r2SCAN run on Ni3AuN in P63/mmc, (10-11) surface, no spin finished: surface energy = 1.5 J/m2